{"formula": "hexagonal ordered Sn₀.₂₅Si₀.₇₅", "sg": "P6̄m2, No. 187", "case": "fixed GeSi₃ cell", "xc": "GGA-PBEsol", "N(E) within ~0.2 eV of EF [states/eV per atom]": 0.132}
{"formula": "tetragonal NiAu₃", "sg": "I4/mmm, No. 139", "xc": "OFR2", "N(E) within ~0.2 eV of EF [states/eV per atom]": 0.577, "ΔE (vs. P4/mmm phase) [meV atom⁻¹]": 41.24}
{"formula": "monoclinic BaSrPtCl", "sg": "P2₁/m, No. 11", "xc": "optB88-vdW", "N(E) within ~0.2 eV of EF [states/eV per atom]": 0.394}
{"formula": "hexagonal Ba₂LiAuAs₂", "sg": "P6̄m2, No. 187", "case": "(101̄0) biaxial strain, ε∥ = +2%, ε⊥ = 0", "xc": "GGA-PBEsol", "N(E) within ~0.2 eV of EF [states/eV per atom]": 0.025, "energy relative to the unstrained structure [meV atom⁻¹]": 7.072, "avg. in-plane stress (+ = tension) [GPa]": 2.055}
{"formula": "orthorhombic LaRh₂Pt₃", "sg": "Cmmm, No. 65", "xc": "HSE", "N(E) within ~0.2 eV of EF [states/eV per atom]": 0.545}
{"formula": "trigonal Mg₂Pd₃Sn", "sg": "P3̄m1, No. 164", "xc": "r2SCAN-L", "N(E) within ~0.2 eV of EF [states/eV per atom]": 0.353}
{"formula": "triclinic Ba₃SrN₄Br₂", "sg": "P1, No. 1", "case": "fixed Ba₃SrN₄I₂ cell", "xc": "rev-vdW-DF2", "N(E) within ~0.2 eV of EF [states/eV per atom]": 0.528}
{"formula": "hexagonal AuAg", "sg": "P6̄m2, No. 187", "xc": "HSE", "N(E) within ~0.2 eV of EF [states/eV per atom]": 0.250, "average vF [10⁵ m/s]": 14.83}